Calculated properties

At the r2SCAN level, an O atom (bonded to 4 Zn; 2.86 Å from the defect) at interstitial H (charge -1; as H on metal; nearest metals Zn at 1.6 Å, In at 2.6 Å, Zn at 2.7 Å, Ga at 3.1 Å and Zn at 3.1 Å) in a-InGaZnO (In:Ga:Zn = 5:1:6) (remark: such values missed their lab check; a learned potential made the glass; usually not the lowest form at this charge; includes a lasting rearrangement of the glass) shows a nuclear quadrupole coupling constant C_Q of ¹⁷O of 3.07 MHz and a quadrupolar asymmetry parameter η_Q of 0.60.
At the rev-vdW-DF2 level, atomic Cl adsorbed on Rh(211) precovered with 5.6 Cl per nm² (1.07 nm² cell) shows a net adsorbate charge (Bader partitioning of the electron density) of -0.37 e, an adsorption-induced work function shift Δφ of 0.01 eV and a top harmonic vibrational frequency of the adsorbed species of 227 cm-1.
At the PBE0-D3(BJ)//ωB97X-D3(BJ) level, the homogeneous gas reaction in which Al(CH₃)₂Cl and BCl₃ swap ligands to yield Al(CH₃)Cl₂ and BCl₂CH₃ (remark: not checked against measurements) shows a ΔH_rxn at 298 K of -95.1 kJ/mol.
At the HSE06 on r2SCAN geometries level, an O atom (bonded to 4 In; 2.60 Å from the defect) at interstitial H (charge -1; as H on metal; nearest metals In at 1.9 Å, In at 1.9 Å, In at 2.4 Å, In at 3.1 Å and In at 3.2 Å) in amorphous In-Ga-O with In:Ga = 3:1 (remark: such values missed their lab check; a learned potential made the glass; usually not the lowest form at this charge) shows a nuclear quadrupole coupling constant C_Q of ¹⁷O of -2.46 MHz.
According to B2GP-PLYP-D3(BJ)//ωB97X-D3(BJ), the gas-phase dissociative ionization e⁻ + MgH(NMe2) → MgH + NMe2⁺ (rearranged) + 2 e⁻ (remark: not checked against measurements) has a thermodynamic energy threshold E_thr at 0 K of 8.66 eV.
According to DD-PBE0 on HSE06 geometries, a pair made of substitutional Al on the Hf site and substitutional F on the O site in orthorhombic HfO₂ (space group Pca2₁) (charge -1, spin 1/2, on the O site with 3 Hf at a mean 2.10 Å, about C1 symmetry, nucleus: Hf with 7 O at 2.05 to 2.28 Å, 3.24 Å from the atom with the most spin) (remark: hardly checked against measurements for such a metal; this charge is never the stable one; the electron may be partly the host's own; the orbital term is left out, and may be large; the isotropic part lacks core polarization) has a ¹⁷⁷Hf isotropic hyperfine parameter a_iso of 0.25 MHz and an axial part (A∥ − A_iso)/2 of the ¹⁷⁷Hf hyperfine tensor of 8.11 MHz.
At the r2SCAN level, substitutional Mo on the In site in cubic InP (space group F4̄3m) (energetically preferred configuration in each charge state) (remark: the spin is unsure) shows a transition level ε(0/+1) measured from the VBM of 0.88 eV, a dε(+1/0)/dP, referenced to the VBM of -17 meV/GPa and a d[E_C − ε(+1/0)]/dP of 103 meV/GPa.
According to rev-vdW-DF2, an ordered monolayer of the phosphonic acid C4H11O3P (R-PO(OH)2 → RPO3H* + ½ H2, R = butyl) on bare Pt(111) substrate (5 molecules/nm², 1 per cell) (remark: this kind of calculation missed its lab check; such tilts were far too large; includes a rearrangement of the surface) has a chain tilt angle from the surface normal of 38 deg.
According to HSE06 on r2SCAN geometries, a Zn atom (neighbours O at 1.90, 1.91, 1.98 and 2.06 Å; nearest metal Ga at 2.87 Å; 2.47 Å from the defect) at an O vacancy (charge +2; the missing O was bonded to 1 In and 3 Zn; nearest metals Zn at 2.0 Å, Zn at 2.0 Å, In at 2.4 Å, Zn at 2.5 Å and Zn at 2.9 Å) in a-InGaZnO (In:Ga:Zn = 1:3:6) (remark: such values missed their lab check; a learned potential made the glass) has a ⁶⁷Zn NMR quadrupolar coupling parameter C_Q of 24.3 MHz and a quadrupolar asymmetry parameter η_Q of 0.30.
At the LAK on r2SCAN geometries level, an O atom (bonded to 3 In and 1 Ga; 2.61 Å from the defect) at interstitial H (charge -1; as a hydroxyl; nearest metals Ga at 2.5 Å, In at 2.5 Å, In at 2.9 Å, In at 2.9 Å and Ga at 2.9 Å) in amorphous In-Ga-O with In:Ga = 2:1 (remark: such values missed their lab check; a learned potential made the glass; metals trap two of the electrons, and in HSE06 such forms are almost never as stable as charge +1; includes a lasting rearrangement of the glass) shows a nuclear quadrupole coupling constant C_Q of ¹⁷O of -2.13 MHz.
At the optB88-vdW//rev-vdW-DF2 level, Ir(C2H4)2Cp adsorbed on Ir(211) precovered with 5.5 H per nm² (periodic surface cell of 1.82 square nanometres) (remark: the same calculation in rev-vdW-DF2 missed its lab check on clean surfaces) shows a formation energy (against Ir(C2H4)2Cp(g)) of -2.87 eV and a change in adsorbate binding energy from the clean surface (positive = weakened, negative = strengthened) of 1.87 eV.
At the r2SCAN on HSE06 geometries level, Mn on Ti's site in rutile TiO2 (space group P42/mnm) (charge -1, spin 2, about D2h symmetry, nucleus: Mn with 6 O at 1.94 to 2.09 Å, part of the defect and with the most spin) (remark: not checked against measurements) shows an e²Qq/h (⁵⁵Mn) of -40.3 MHz.
According to PBE0-D3(BJ) on r2SCAN+rVV10 geometries, the reaction Si-CH3 + CH3OH → Si-OCH3 + CH4 of one molecule with one Si-CH3 bond in organosilicate glass (SiCOH) with one methyl group to three Si (modelled as Si30C10O55H30) (at one 1.83 Å bond picked as typical, with the attacked Si bonded to O at 1.61, O at 1.63, O at 1.65 and C at 1.83 Å, and the leaving C to 3 H and 1 Si at angles of 110°, 111° and 112° to the bond) (remark: not checked against measurements; the glass is a bond-switching model) has a ΔE(free molecule + empty glass → pre-reaction complex) of -0.44 eV.
At the transition-state theory on ωB97M-V//r2SCAN+rVV10 with a CCSD(T) cluster correction level, the reaction GeH3SiH3(g) + H* → SiH3* + GeH4(g) (exchange with a surface group; the two bonds swap partners) at a surface Ge atom on H/Ge(110) (1.36 nm² simulation cell) (remark: not checked against measurements) shows a log10 of the number of barrier crossings per second per free site from the gas at 1 Torr, 300 °C of -18.3, a log10 of the number of barrier crossings per second per free site from the gas at 1 Torr, 400 °C of -15.2, a log10 of the number of barrier crossings per second per free site from the gas at 1 Torr, 500 °C of -12.9, a log10 of the rate constant in s⁻¹ from the adsorbed state at 300 °C of -9.7, a log10 of the rate constant in s⁻¹ from the adsorbed state at 400 °C of -6.4 and a log10 of the rate constant in s⁻¹ from the adsorbed state at 500 °C of -3.9.
According to r2SCAN, niobium at the coincidence-lattice interface of rhodium (111) with the (0001) face of β-phase Si₃N₄ (on the most loosely packed Rh site, 1.56 nm²/solute, 25:3 matched surface cells, rotated 30°, Si₃N₄ strained by 2%/2%) (remark: not checked against measurements; an idealized interface, with no sites tried inside the Si3N4; the solute relaxes over 1 Å off that site) has a segregation energy relative to a substitutional site in bulk Rh (negative = favorable segregation) of 0.09 eV.
At the BEEF-vdW on rev-vdW-DF2 geometries level, an ordered monolayer of the amine C8H19N (R-NH2 → RNH2*, R = octyl) on bare rutile SnO₂(110) (3.11 molecules/nm², 2 per cell) (remark: not checked against measurements; sensitive to the slab's thickness) shows a per-molecule reaction energy ΔE_r (from the uncoated surface and gaseous reactant, ΔE_r < 0 favorable) of -1.81 eV.
According to r2SCAN, cubic Al₃Sc (space group Pm3̄m) (L12 phase, uniaxially strained perpendicular to the (110) planes, in-plane lattice constrained) has a minimum eigenvalue of the acoustic tensor at 18% tensile strain of 9.5 GPa and a minimum eigenvalue of the acoustic tensor at 21% tensile strain of 8.2 GPa.
At the transition-state theory on r2SCAN+rVV10 level, the reaction O-SiMe2Cl* + H2O → O-SiMe2(OH)* + HCl (co-reactant's ligand exchange; following O-H* + SiMe2Cl2 → O-SiMe2Cl* + HCl; the grafted Si is bonded to one O of the surface) on SiO₂ (amorphous, OH coverage 4.1 nm⁻²) (computational cell spanning 1.45 nm^2) (remark: this method missed its lab check on barriers; one patch of a glass that a learned potential made) shows a log10 of the rate constant (s⁻¹) for reaction from the adsorbed state at 300 °C of 1.5 and a log10 of the rate constant (s⁻¹) for reaction from the adsorbed state at 400 °C of 2.6.
According to DD-PBE0 on HSE06 geometries, substitutional Fe on the Hf site in tetragonal HfSiO₄ (space group I4₁/amd) (charge +1, spin 7/2, about C1 symmetry, nucleus: Fe with 6 O at 1.98 to 2.18 Å, part of the defect and with the most spin) (remark: transition-metal guests' couplings missed their lab check; the orbital term is left out, and may be large) has an A_iso(⁵⁷Fe) of -16.5 MHz and an anisotropic ⁵⁷Fe hyperfine coupling constant b (A∥ = a + 2b) of 0.09 MHz.
According to r2SCAN+rVV10, NF₃ adsorbed on the clean Pd(111) surface (undissociated, 0.95 molecules/nm²) (remark: this method missed its lab check; at best metastable, as a reacted form is lower in r2SCAN+rVV10) has a ΔE_ads (negative means binding) of -0.42 eV.
According to r2SCAN-D4//ωB97X-D3(BJ), the gas-phase dissociative electron attachment e⁻ + InH(NMe3) → In(NMe3)⁻ (as loosely held pieces) + H (remark: not checked against measurements; another form is lower in this method) has a thermodynamic energy threshold E_thr at 0 K of 2.38 eV.
According to optB88-vdW//rev-vdW-DF2, Al/Ru-terminated RuAl(110) with adsorbed cyclo-C(CH₂CH₃)CH₂CH₂CH₂CH (remark: the same calculation in rev-vdW-DF2 missed its lab check on binding energies) has a harmonic ΔG_ads at 200 °C, 10 Pa of -0.04 eV, a harmonic ΔG_ads at 300 °C, 10 Pa of 0.25 eV and a harmonic ΔG_ads at 400 °C, 10 Pa of 0.54 eV.
According to HSE06 on r2SCAN geometries, a Zn atom (neighbours O at 1.93, 1.97 and 2.03 Å; H at 1.64 Å; nearest metal Zn at 3.12 Å; 1.64 Å from the defect) at an O vacancy holding one H (charge +1; as H on metal; the missing O was bonded to 1 In, 1 Ga and 1 Zn; nearest metals Ga at 1.8 Å, Zn at 1.9 Å, In at 2.3 Å, Ga at 3.2 Å and Ga at 3.5 Å) in a-InGaZnO (In:Ga:Zn = 3:2:1) (remark: such values missed their lab check; a learned potential made the glass) has a ⁶⁷Zn NMR quadrupolar coupling parameter C_Q of 18.9 MHz and a quadrupolar asymmetry parameter η_Q of 0.77.
According to r2SCAN+rVV10//rev-vdW-DF2, the cleavage of adsorbed Si₂Cl₆ to adsorbed SiCl₂SiCl₃ plus adsorbed Cl on Ni/Si-terminated NiSi(111) precovered to 1.9 dmap per nm² (1.54 nm² cell, dmap: 1-dimethylamino-2-propoxide) (remark: the same calculation in rev-vdW-DF2 missed its lab check on clean surfaces' barriers; the layer has a lower arrangement that the search missed; the saddle is mainly another motion than the bond's breaking; the clean surface's cell may differ in width) has a transition-state energy relative to that on the clean surface, both referenced to the gas phase of 0.00 eV.